Calculations on Li2V2F7 in P-1 with r2SCAN+U yield a theoretical electronic band gap of 0.16 eV.

With DFT-r2SCAN, we obtain for La3Mg3AuTl2 in P-62m a number of 6s electrons per thallium atom in filled states of 1.4, a band center ε_6s − EF of occupied Tl states of -6.60 eV, a number of 6p electrons per thallium atom in filled states of 2.7 and a band center ε_6p − EF of occupied Tl states of -1.17 eV.

Calculations on C14H10Cl2N2 in P21/c with r2SCAN+rVV10 yield an energy separation between the two highest valence bands of 0.00 eV.

With DFT-r2SCAN, we obtain for Mg2PtSn2 in C2/m a C44 of 3.2 GPa, a C55 of 30.6 GPa, a C66 of 22.8 GPa, a C15 of -2.7 GPa, a C25 of -5.7 GPa and a C35 of -6.1 GPa.

With DFT-r2SCAN, we obtain for LaY2Cu2Ga2 in R-3m a resistivity × MFP, worst axis of 40.6 ×10⁻¹⁶ Ω m².

Calculations on CoNi3 in R-3m with DFT-r2SCAN yield a magnetic moment at the Co site of 1.97 Bohr magnetons. As measured, CoNi3 (Fm-3m) has an ordered moment of 1.9 μB (for Co, neutron diffraction).

Calculations on Na2AsI5 in Cm with r2SCAN+rVV10 yield an E_hull of 98 meV per atom, a cohesive energy of 2.31 eV atom⁻¹, a ρ_calc of 4.02 g/cm^3 and a formation energy E_f calculated with spin–orbit coupling (SOC) of -0.726 eV atom⁻¹.

Calculations on Pb4SnPoS4 in R3m with r2SCAN+rVV10 yield a hole effective mass in the ab plane of 0.16 m_0 and a mh* (∥ c) of 0.14 m_0.

Calculations on Tl2Mg3Br8 in C2/m with r2SCAN+rVV10 yield a number of 6s electrons per thallium atom in filled states of 2.0, a Tl 6s-band center vs. VBM (occupied states) of -3.39 eV, a number of 6p electrons per thallium atom in filled states of 0.8, a number of 4p electrons per bromine atom in filled states of 5.6 and a Br 4p-band center vs. VBM (occupied states) of -1.86 eV.

With r2SCAN+rVV10 shifted to the HSE06 gap, we obtain for Bi5O7F in C2/m a refractive index at 589 nm at 16° to the c axis of 2.33, an index of refraction at 11° to the a-axis for a wavelength of 589 nm of 2.36 and an index of refraction for b-polarized light (589 nm) of 2.39.

Calculations on MgCu5 in Cmmm with DFT-r2SCAN yield a density of states at the Fermi level of 0.29 per eV per atom.

With r2SCAN+rVV10, we obtain for CaAgSnTe3 in P21/m a band center ε_5s − EF of occupied Te states of -11.05 eV, a number of 5p electrons per tellurium atom in filled states of 4.7 and a band center ε_5p − EF of occupied Te states of -2.40 eV.